Computed values

Na2Ga2GeS6 [Fdd2]; r²SCAN; mean atoms-in-molecules (AIM) charge on Na 0.88 e; mean atoms-in-molecules (AIM) charge on Ga 1.32 e; mean atoms-in-molecules (AIM) charge on Ge 1.46 e; mean atoms-in-molecules (AIM) charge on S -0.97 e